SnWSe₄ in P6̄m2 was studied in r2SCAN+rVV10, where its density of states N(E) averaged over approximately EF ± 0.4 eV equals 0.187 states/eV per atom. Sc₂Li₂TeSe₃ in R3m was studied in PET-OMat-S+D3(BJ) (machine-learned potential), where its cell volume per atom equals 26.7 Å³/atom. The neutral V_Te defect in rhombohedral germanium telluride (under +1% of biaxial strain in the (0001) plane, 32-atom cell, Te-rich) was studied in LAK (remark: doubtful: it includes the strain energy of another functional's geometry), where its E_f equals 1.22 eV. Within r2SCAN, Sn₃VO₈ in Immm is found to have a length of lattice vector a of 6.318 Å, a b-axis lattice constant of 6.625 Å, a c lattice constant of 6.637 Å, a theoretical density of 6.397 g/cc, an average nearest-neighbor distance of 1.986 Å and an average bond length from Sn to its 6 closest atoms of 2.061 Å. The (0001) surface of 4H-Ge in P63/mmc (6.7 Å film, hydrogen-capped) was studied in PBE, where its film thickness t between the outermost non-hydrogen atom centers equals 4.040 Å and its minimum interatomic distance excluding H atoms equals 2.469 Å. Within r2SCAN, the neutral V_O defect in magnesium oxide (32-atom cell) is found to have an average outward displacement of the defect's nearest neighbors of 0.012 Å and a maximum displacement of a host atom from its unrelaxed position of 0.012 Å. sodium zinc antimonide in P4/nmm was studied in r2SCAN+D4, where its density of states N(E) averaged over approximately EF ± 0.4 eV equals 0.103 states/eV per atom. Within PBEsol, the (100) SnSrP surface in P4/nmm (10.8 Å film) is found to have a density of states N(E) averaged over approximately EF ± 0.2 eV of 0.363 states/eV per atom. Within r2SCAN+D3(BJ), Bi₂Sb₂SeTe₅ in Cm is found to have a length of lattice vector a of 7.436 Å, a b-axis lattice constant of 4.293 Å and a c lattice constant of 20.64 Å. Within PBEsol, the (112̄0) lithium indium telluride surface in P3m1 (9.0 Å film) is found to have a surface energy γ of 0.23 J/m². Within PBEsol, the (100) VNb₂N₃ surface in Pmn2₁ (7.3 Å film) (remark: doubtful: it includes the strain energy of another functional's geometry) is found to have a surface energy γ of 3.29 J/m². Within LDA, the F_O defect (next to 2 W) in tungsten trioxide in Cmcm (16.7% F) is found to have a calculated max. energy gap near EF of 0.739 eV and a calculated occupied-unoccupied gap of 0.000 eV. When undoped WO3 (phase not stated) is measured, the band gap is 2.8 eV (orthorhombic).